First-principles data

According to PET-OMat-S (machine-learned potential), Mo4V9 (space group R-3m) has a bulk modulus B of 198 GPa.

At the BEEF-vdW level, IrCoRhAl4 (space group Amm2) (-1% biaxial strain in the (001) plane) shows a volume of 14 Å3/atom.

At the HSE06 hybrid DFT level, AlGaN2 (space group P3m1) (-2.4% uniaxial strain along [11-20]) shows an effective mass of electrons of 0.27 m₀.

At the MEAM (force field) level, omega-phase titanium (+2.4% shear strain between [11-20] and [1-100]) shows a strain energy Es of 1.257 meV per atom and a τ of 0.951 GPa.

At the DFT (PBEsol) level, ordered Rb0.5K0.5PbP (space group P3m1) shows a theoretical electronic band gap of 0.5 eV.

According to DFT (PBEsol), SnPt2U (space group P63/mmc) (+1.6% biaxial strain in the (0001) plane) has a net magnetization of 0.3 μB/atom.

At the r2SCAN meta-GGA level, AlAu5 (space group P4/mmm) (-0.8% biaxial strain in the (001) plane) (remark: doubtful) shows a strain energy Es of 0.762 meV per atom.

According to r2SCAN meta-GGA, NiMn5 (space group Amm2) (remark: doubtful: a missing or small moment may come from starting with too little spin, or none) has an E_f of 0.4 eV/atom.

At the vdW-DF2 level, CsCl-type cesium bromide (remark: doubtful) shows a hole effective mass (harmonic mean over directions) of 1.422 m₀.

According to DFT (PBEsol), C15 Al2Sc (on the lattice of UAl2) has a nearest-neighbor distance averaged over all atoms of 2.847 Å and a mean Sc-site bond distance (CN = 16) of 3.192 Å.

According to HSEsol, Hf3Mn3Ru4Ir2 (space group P4/mmm) has a theoretical electronic band gap of 0.0 eV.

At the DFT (PBEsol) level, Li8Pd (space group I4/mmm) shows an electronic density of states near the Fermi level (within about 0.2 eV) of 0.396 states/eV per atom.

At the DFT (PBEsol) level, V2Sr3Se7 (space group I4/mmm) (at 1.5 GPa) shows a net magnetization of 0.2 μB/atom.

According to PET-OMat-S+D3(BJ) (machine-learned potential), C2H12Ga2N2 (space group P21/c) (at 2 GPa) has a volume of 8 Å3/atom.

According to SevenNet-l3i5+D3(BJ) (machine-learned potential), C5H8Se3 (space group C2/c) has a volume of 13 Å3/atom.

According to DFT (PBEsol), Co4HfGe3 (space group I4/mmm) has an E_f of -0.3 eV/atom.

At the HSE06 hybrid DFT level, ordered Cd0.5Hg0.5Se (space group P4/mmm) (at 1.5 GPa) shows an electronic density of states near the Fermi level (within about 0.4 eV) of 0.266 states/eV per atom.

At the MACE-MPA-0 (machine-learned potential) level, CoNb7 (space group Pm-3) shows a volume of 18 Å3/atom.

According to rev-vdW-DF2, B2 ZnLu has an electronic density of states near the Fermi level (within about 0.2 eV) of 0.872 states/eV per atom and a Fermi velocity averaged over the Fermi surface of 4.015 10⁵ m/s.

According to r2SCAN meta-GGA, Al2NbZr3C2 (space group P-3m1) (P-3m1 order with 17% unlike pairs) has an electronic density of states near the Fermi level (within about 0.4 eV) of 0.355 states/eV per atom and a relative energy vs. P3m1 ordering of -0.170 meV per atom.

At the DFT (PBEsol) level, SnInIrCa (space group Cmc21) (at 2 GPa) shows an electronic density of states near the Fermi level (within about 0.2 eV) of 0.446 states/eV per atom, a Hill-averaged shear modulus GH of 42.47 GPa, an E_Hill of 110.7 GPa, a νH of 0.304, a longitudinal wave speed cL in a polycrystal of 4.075 km s⁻¹ and a speed of sound (shear waves, polycrystal) of 2.164 km s⁻¹.

At the r2SCAN+rVV10 level, ordered W0.5Mo0.5ReTe4 (space group Imm2) (remark: doubtful: two programs disagree under rev-vdW-DF2) shows an E_f of 0.0 eV/atom.

According to HSE06+BSE, nitrogen (space group C2221) (at 1 GPa) has a median of the optical transition energies of 12.28 eV.

According to PET-MAD-S 1.6 (machine-learned potential), Zn4Ba3Ge2 (space group C2/m) has an E_f of -0.5 eV/atom.

At the BLYP level, VInCaF6 (space group P312) shows an electronic density of states near the Fermi level (within about 0.2 eV) of 0.916 states/eV per atom, a spin polarization ratio near the Fermi energy of 100 % and a largest local spin magnetic moment μ_spin of 1.830 μ_B.

According to LAK, Ti2NbN3 (space group Immm) has a theoretical electronic band gap of 0.0 eV.

At the PET-OMat-S (machine-learned potential) level, MoHfSi (space group P-62m) shows a Hill-averaged shear modulus GH of 90.18 GPa, an E_Hill of 232.1 GPa, an elastic stiffness constant C11 of 299.1 GPa, an elastic stiffness constant C12 of 125.9 GPa, an elastic stiffness constant C13 of 134.6 GPa and an elastic stiffness constant C33 of 248.8 GPa.

According to DFT (PBEsol), ZnHg5S4Te2 (space group P3m1) has a softest optical mode frequency at q = 0 (negative if unstable) of 11.90 cm^-1.

According to optB86b-vdW, NiCoZr2Si2 (space group C2/m) (+1.5% uniaxial strain along [100]) has an electronic density of states near the Fermi level (within about 0.2 eV) of 0.634 states/eV per atom.

According to DFT (PBEsol), Fe2Ba3GeO9 (space group P-3m1) has a softest optical mode frequency at q = 0 (negative if unstable) of -188.3 cm^-1.

At the rSCAN level, Re3Se2Te4 (space group P-6m2) (on the lattice of W3Se2Te4) shows a theoretical electronic band gap of 0.0 eV.

At the DFT-LDA level, KYIn2Cl6 (space group R3) shows an effective mass of electrons of 0.91 m₀.